Calculated properties

RPBE run on Fe2ReIn (#63), (010) facet finished: RPBE adsorption energy of OH = 0.39 eV
RPBE run on KCa2Y2ZrSb2Te2Br (#129), (001) facet, slab: large (remark: relaxed again to a volume 14% larger than its try's) finished: RPBE adsorption energy of OH = 0.68 eV, RPBE adsorption energy of OOH = 3.68 eV, ΔE_OH* − ΔE_OOH* calculated with RPBE = -3 eV
RPBE run on Au2AlGe3As (#51), (001) facet, slab: large finished: RPBE adsorption energy of OH = 1.03 eV
RPBE run on KNi10Ge5 (P4/m), (001) surface finished: RPBE adsorption energy of OH = -0.57 eV, RPBE adsorption energy of H2O = -0.56 eV, ΔE_OH* − ΔE_H2O* calculated with RPBE = -0.01 eV
RPBE run on Mg29Hf6BiN4 (#156), (0001) facet finished: RPBE adsorption energy of OH = -1.27 eV, adsorption energy of atomic chlorine at the GGA-RPBE level = -1.51 eV, ΔE(*Cl) − ΔE(*OH) (GGA-RPBE) = -0.24 eV
RPBE run on Cu2Mo3Se4 (#2) finished: RPBE adsorption energy of OH = 0.51 eV, RPBE adsorption energy of OOH = 3.75 eV, ΔE_OH* − ΔE_OOH* calculated with RPBE = -3.24 eV
RPBE run on ScMg2Ni (#63), (010) facet, slab: large finished: RPBE adsorption energy of OH = -1.45 eV, RPBE adsorption energy of H2O = -0.49 eV, ΔE_OH* − ΔE_H2O* calculated with RPBE = -0.96 eV
RPBE run on TaCuGa2 (#123), (100) facet finished: RPBE adsorption energy of OH = -1.06 eV
RPBE run on TiAl2Ge (P42/mmc), (112) surface finished: RPBE adsorption energy of OH = -1.20 eV, adsorption energy of atomic chlorine at the GGA-RPBE level = -1.56 eV, ΔE(*Cl) − ΔE(*OH) (GGA-RPBE) = -0.36 eV
RPBE run on ZrOs2Si2 (#139), (001) facet finished: RPBE adsorption energy of OH = -1.45 eV, RPBE adsorption energy of CO = -0.86 eV, ΔE_OH* − ΔE_CO* calculated with RPBE = -0.59 eV
RPBE run on Mn3AlC (Pm-3m), (100) surface finished: RPBE adsorption energy of OH = -0.65 eV